Simulation summary

[HSE06] zinc-blende AlP (space group F-43m), Ru on Al's site, charge +1: distance from Ru to P (the 4 nearest P) = 2.28 Å, stretching force constant between Ru and P (the 4 nearest P) = 9.7 eV/Å²